DFT results

SrMnRhAs2 in F222 | MACE-MPA-0 (machine-learned potential) | atomic volume 20.3 Å³/atom
MoS2Se4Sn2 in No. 156, pressurized to 3 GPa | DFT (LDA) | mean density of states in a window of roughly ±0.2 eV centred on E_F 0.202 states/eV per atom
Ag2AlGaSe4 in No. 82, +1.6% (001) biaxial strain | DFT-PBEsol | electron band mass 0.08 m_e
PbNb6S16 in Amm2, at 2 GPa | DFT-HSE06 | calculated band gap 0.00 eV
Al4As3Ga2N3 in No. 156, -0.8% uniaxial deformation along [1-100] | DFT-PBEsol | a-axis lattice constant 3.526 Å | c lattice constant 17.88 Å | ρ_calc 4.411 g cm⁻³ | avg. NN distance r_NN 2.079 Å | smallest first-neighbour distance of arsenic 2.325 Å | first-shell As bond distance (max.) 2.467 Å
cobalt phosphorus trisulfide (CoPS3) in No. 12 | LDA (VWN) | calculated band gap 0.00 eV
Ni4ZnO8 in R-3m | WC (remark: doubtful: it includes the strain energy of another functional's geometry) | formation energy per atom -0.94 eV per atom
WCo2Al in Fm-3m | TM (remark: doubtful) | formation energy per atom -0.20 eV per atom
CoMg3O4 in No. 65 | DFT-r2SCAN (remark: doubtful: the run may have ended in a false, metastable or unconverged electronic or spin state) | formation energy per atom -2.49 eV per atom
ordered Hf0.5Ti2.5Sn2 in No. 83 | PET-OMat-S (machine-learned potential) | lowest zone-center optical phonon frequency (negative if imaginary) 74.43 cm-1
Fe2MnNi in No. 123 | r2SCAN+rVV10 (remark: doubtful) | atomic volume 12.0 Å³/atom
In3AlSb3P in P3m1 | DFT-PBEsol | formation energy per atom -0.07 eV per atom
ordered Ta0.1Nb0.9 in No. 123, -1% (001) biaxial strain | DFT-PBEsol (remark: doubtful: the k-mesh, or the interpolation on it, may be too coarse) | mean density of states in a window of roughly ±0.2 eV centred on E_F 1.484 states/eV per atom
MgS2Sn in No. 129 | DFT-r2SCAN | orientationally averaged effective hole mass (harmonic average) 0.574 m_e | median optical transition energy E_med 4.013 eV
nickel metavanadate (NiV2O6) in No. 65 | SevenNet-0 (machine-learned potential) | lowest zone-center optical phonon frequency (negative if imaginary) -198.6 cm-1
Ba2Ni3PdP8 in P-4m2 | SevenNet-l3i5 (machine-learned potential) | formation energy per atom -0.70 eV per atom
CSiW3 in No. 63 | r2SCAN-L | mean density of states in a window of roughly ±0.2 eV centred on E_F 0.671 states/eV per atom
As2CsMg3SbZn in No. 25 | DFT-r2SCAN | atomic volume 27.7 Å³/atom
AuPt in No. 221 | DFT-HSE06 | calculated band gap 0.00 eV [measured: Au0.5Pt0.5 (alloy): band gap = 0 eV (metallic, no gap)]
CoHf2Zr in No. 36, -2.4% uniaxial deformation along [100], cell otherwise fixed | DFT-r2SCAN | mean density of states in a window of roughly ±0.2 eV centred on E_F 1.093 states/eV per atom | E_strain 5.612 meV/atom | longitudinal stress in uniaxial tension (+) or compression (−) -4.331 GPa
ordered Cs2.5K0.5As in No. 187 | SevenNet-0 (machine-learned potential) | atomic volume 48.6 Å³/atom
CaGaLaSi in No. 38 | r2SCAN+SOC | mean density of states in a window of roughly ±0.2 eV centred on E_F 0.376 states/eV per atom | average band velocity magnitude at E_F 3.320 10⁵ m/s
α-cristobalite SiO2 in P41212 | MS2 | calculated band gap 6.04 eV [measured: SiO2 (quartz, P3121): band gap = 9.0 eV (approximate)]
ordered Ta0.5Nb0.5S2 in No. 164, +1% (0001) biaxial strain | r2SCAN+D3(BJ) | out-of-plane strain normal to (0001) -0.279 %